Computed values

## Cu substituting for Sc at the coincidence interface of Al3Sc(111) with two sheets of graphene, one solute atom per 0.87 nm², matched at 3:16 surface cells, rotated by 30°, graphene strained by 1.8% and 1.8%
RPBE+D4 results
remark: the same calculation in r2SCAN missed its lab check; an idealized interface, with no sites tried inside the graphene
Rice-Wang change in the work of separation per solute atom (negative if embrittling) (solute on the Al3Sc fracture surface): 0.00 eV

## amorphous HfO2 with 6.7 OH per nm², reaction [C6H5N]H* + Hf(NMe2)4 → [C6H5N]Hf(NMe2)3* + HNMe2 (Hf(NMe2)4 = tetrakis(dimethylamido)hafnium) at a full inhibitor layer of aniline (bound by aniline + OH* → C6H6N* + H2O; 4.2 per nm²), less one molecule per cell,, 1.19 nm² cell, gas at 10 Pa
transition-state theory on rev-vdW-DF2//r²SCAN+rVV10 results
remark: not checked against measurements; one patch of a glass that a learned potential made; with estimated vibrations
log10 of the net rate per site in s⁻¹, ignoring competing reactions (150 °C): -12.9
log10 of the net rate per site in s⁻¹, ignoring competing reactions (250 °C): -11.8
log10 of the net rate per site in s⁻¹, ignoring competing reactions (350 °C): -11.1

## amorphous In-Ga-Zn oxide (In:Ga:Zn = 1:4:1), Zn atom (bonded to 4 O; 3.91 Å from the defect) at an O vacancy (charge 0; the missing O was bonded to 3 Ga; nearest metals Ga at 1.5 Å, Ga at 1.7 Å, Ga at 2.3 Å, Ga at 3.1 Å and Zn at 3.1 Å)
r2SCAN results
remark: not checked against measurements; a learned potential made the glass; with the core hole its sign may differ
initial-state Zn 1s binding-energy shift (relative to its element's mean in the defect-free film): 0.30 eV
initial-state Zn 1s binding-energy shift (relative to the same atom without the defect): 0.06 eV

## aqueous conversion of [In(C2H6O7P2)(H2O)4]⁺ (octahedral, singlet, ligand bound by 2 phosphoryl O, protonated at alcohol O and phosphoryl O ×2) to [In(C2H6O7P2)(H2O)5]⁺ (capped trigonal prismatic, singlet, ligand bound by 2 phosphoryl O, protonated at alcohol O and phosphoryl O ×2), balanced by liquid water; ligand, in any protonation state: 1-hydroxyethane-1,1-diphosphonate
ωB97M-V/SMD//B3LYP-D4 with 12 explicit outer waters and a learned potential's vibrations results
remark: not checked against measurements; unsure by about 10 kJ/mol
standard Gibbs energy change at 25 °C: 30.0 kJ/mol

## loss of one F atom from adsorbed W(C2H5)F2 to the W(110) surface, leaving W(C2H5)F* and F*
rev-vdW-DF2 results
W-F distance in the transition state (breaking bond): 3.03 Å
magnitude of the transition state's imaginary frequency (rigid slab): 104 cm-1
net Bader charge on the adsorbate in the transition state: -0.84 e
zero-point correction to the forward barrier: -0.04 eV

## carbon-doped oxide (SiCOH) with two CH3 for every three Si (amorphous Si27C18O45H54 model), reaction Si-O + HF → Si-F + H-O of one molecule with one Si-O bond, at one 1.63 Å bond picked for a low transition state, with the attacked Si bonded to 3 O and 1 C, and the leaving O to 2 Si at an angle of 134° to the bond
r²SCAN+rVV10 results
remark: the glass is a bond-switching model; the highest of 2 saddles
zero-point correction to the transition-state energy (relative to the free gas and the empty glass): 0.01 eV

## amorphous Si3N4 surface with 4.3 NH2 nm⁻² and 4.3 NH nm⁻², reaction Ru(PhEt)(Et-chd) → Ru(PhEt)* + Et-chd (Ru(PhEt)(Et-chd) = (1-ethyl-1,4-cyclohexadiene)(ethylbenzene)ruthenium), 1.16 nm² cell
rev-vdW-DF2//r²SCAN+rVV10 results
remark: not checked against measurements; its edge-sharing tetrahedra may be unusually reactive; one patch of a glass that a learned potential made; the slab has a lower form
reaction energy (from the separated reactants to the adsorbed products): 1.43 eV
reaction energy (from the separated reactants to the separated products): 1.90 eV
desorption energy of the gaseous product: 0.47 eV

## initially clean α-Al2O3(0001) slab in which 10.2 oxygen atoms per nm² have each been exchanged for 2 F, reaction O(surface) + F2(g) → 2 F(surface) + 1/2 O2(g), 1.37 nm² cell
HSE06//r²SCAN+rVV10 results
remark: not checked against measurements; a rebuilt layer, which a real surface needn't reach
mean reaction energy (from zero up to this coverage): -5.10 eV

## OH-covered wurtzite CoO(0001) (5.7 bridging OH/nm²) as a model for the native oxide on Co, tetrakis(dimethylamido)molybdenum adsorbed, 1.40 nm² cell
transition-state theory on optB88-vdW//r²SCAN+rVV10 results
remark: not checked against measurements; an electron probably moves on adsorption; includes a rearrangement of the surface; this method nearly closes the oxide's gap
Arrhenius activation energy of molecular desorption (250 °C): 2.26 eV
log10 of the rate constant of molecular desorption in s⁻¹ (150 °C): -6.0
log10 of the rate constant of molecular desorption in s⁻¹ (250 °C): -0.8
log10 of the rate constant of molecular desorption in s⁻¹ (350 °C): 2.7
log10 of the rate constant of molecular desorption in s⁻¹ (450 °C): 5.1

## pristine Cu(111), ordered monolayer of the alcohol C4H10O (R-OH → RO* + ½ H2, R = butyl), 3.64 molecules per nm², 1 per cell
BEEF-vdW on rev-vdW-DF2 geometries results
remark: this kind of calculation missed its lab check; such changes were mostly too negative
change in work function on coating: -1.36 eV

## gaseous NbFCl2, name: dichlorofluoroniobium
PBE0-D3(BJ)//ωB97X-D3(BJ) results
remark: not checked against measurements
vertical ionization energy: 8.45 eV
adiabatic ionization energy: 8.20 eV
vertical electron affinity: 1.36 eV
adiabatic electron affinity: 1.72 eV
anion vertical detachment energy: 2.18 eV

## gaseous BH2I, name: iodoborane
binary-encounter-Bethe (BEB) theory on Hartree-Fock orbitals with an ωB97M-V threshold results
remark: not checked against measurements
total electron-impact ionization cross section at 10 eV: 0.0349 Å²
total electron-impact ionization cross section at 12 eV: 0.699 Å²
total electron-impact ionization cross section at 15 eV: 2.02 Å²
total electron-impact ionization cross section at 20 eV: 4.04 Å²
total electron-impact ionization cross section at 30 eV: 6.44 Å²
total electron-impact ionization cross section at 50 eV: 7.84 Å²

## missing O atom near the interface of amorphous Al2O3 with amorphous InGaZn4O7, 3.0 Å into the amorphous Al2O3 from interface 1, at a site bonded to 3 Al, Fermi level at the VBM of amorphous InGaZn4O7, against O2 molecules
HISS results
remark: one site in one model; not checked against measurements
formation energy (charge 0): 7.24 eV

## gaseous Ir(acac)2⁺, triplet, cation of: bis(acetylacetonato)iridium
r²SCAN-D4//ωB97X-D3(BJ) results
remark: the singlet is spin-contaminated, so the true gap is probably about twice this; an electronic state is unsure
electronic energy of the singlet relative to the triplet: 0.09 eV

## water-induced Si–O bond rupture facilitated by aqueous H2SO4 in the organosilicate low-k model compound Si(OSiH3)2(CH3)-OSiH3, 3 further explicit waters, etchant at 1 mol/L, its parts already together, associative path
ωB97M-V/SMD//B3LYP-D4 results
remark: this method missed its lab check
Gibbs energy of the reactant complex relative to the separated reactants (25 °C): 27.0 kJ/mol
Gibbs energy of the intermediate relative to the separated reactants (adduct, 25 °C): 83.0 kJ/mol
Gibbs energy of the second transition state relative to the separated reactants (Si-O breaks and H transfer, 25 °C): 83.4 kJ/mol
Gibbs energy of the product complex relative to the separated reactants (25 °C): 40.3 kJ/mol

## reaction MoH2Cp2* → MoH2(cyclo[CCHCHCHCH])(Cp)* + H* on Mo(110) precovered with 11.4 NH per nm², 1.75 nm² cell
harmonic transition-state theory on optB88-vdW//rev-vdW-DF2 results
remark: the same calculation in rev-vdW-DF2 missed its lab check on clean surfaces' barriers; it may split as it lands; the layer rearranges into a higher form than its reference, and a lower one may exist; the barrier may be too low, as DFT didn't follow the whole path; may be too fast, as any rise to the separated fragments isn't counted
log10 of the forward rate constant in s⁻¹ (200 °C): -3.4
log10 of the forward rate constant in s⁻¹ (300 °C): -0.7
log10 of the forward rate constant in s⁻¹ (400 °C): 1.3

## Ge–Ge bond scission by OH⁻ in water for the germanium model cluster GeF3–GeH3, 3 further explicit waters, etchant at 1 mol/L, associative path
LC-ωPBE-D3(BJ)/SMD//B3LYP-D4 results
remark: this method missed its lab check; no saddle was found, so a constrained structure stands in for it
Gibbs energy of the first transition state relative to the separated reactants (Ge-O forms and H transfer, 25 °C): 38.6 kJ/mol

## lone Al atom on free-standing graphene with a single C vacancy, strained by +6% biaxially
rev-vdW-DF2 on r²SCAN+rVV10 geometries results
remark: the same calculation in r2SCAN+rVV10 missed its lab check
binding energy (at its deepest site, against the free atom, positive if bound): 7.78 eV
energy relative to an adatom on the pristine sheet (at its deepest site): -6.19 eV

## CHCHCHC(CH)CHC(ads) on Ru(0001)
RPBE//rev-vdW-DF2 results
remark: the same calculation in rev-vdW-DF2 missed its lab check
formation energy (against CH4(g) and H2(g)): 8.66 eV

## 4H-SiC in P63mc, interstitial H next to interstitial N, 4H polytype, charge 0, Cs symmetry
r2SCAN results
bond length H-C (at the defect): 1.094 Å
bond length N-C (at the defect): 1.409 Å
net spin moment: 0 μB

## AlMe2Cl adsorbed on bare CoSi2(111), ending in a Si-Co-Si trilayer, coverage 0.91 per nm², reacted: split into AlCH3Cl (on Co and Si) and CH3 (on Si), 1 Al-C bond opened
vdW-DF2 results
remark: not checked against measurements; counts from the monomer, though the vapour can be largely dimers; other products may be lower
reactive adsorption energy from the gas (negative if exothermic): -1.22 eV

## surface reaction Al(CH3)(ads) + H(ads) → Al(ads) + CH4(ads) on Al-terminated RuAl(100)
harmonic transition-state theory on r²SCAN+rVV10//rev-vdW-DF2 results
remark: the same calculation in rev-vdW-DF2 missed its lab check on barriers
log10 of the backward rate constant in s⁻¹ (300 °C, per site at unit coverages): -3.0

## gaseous HfH2, name: hafnium dihydride
ωB97X-D3(BJ) results
Hf-H distance (center to ligand): 1.850 Å
H-Hf-H angle: 127 degrees

## Cl-Si(100)(2×1) with one Si-Cl bond on each dimer atom, one impact of a neutral 25 eV Ar atom, incident along the normal, aimed at a point 0.1 Å from the highest Si atom, on a line that passes 0.75 Å from Cl 1.9 Å above the top and 0.10 Å from Si at the top, slab at 0 K, depths below the host's highest atom, negative above it
r²SCAN molecular dynamics results
remark: one trajectory, not a mean
kinetic energy of the slab (at 41.7 fs): 17.03 eV
kinetic energy of the slab (at 59.5 fs): 17.32 eV
kinetic energy of the slab (at 137.3 fs): 5.33 eV
kinetic energy of the slab (at 179.3 fs): 7.74 eV
kinetic energy of the slab (at 221.3 fs): 9.59 eV
kinetic energy of the slab (at 305.3 fs): 7.17 eV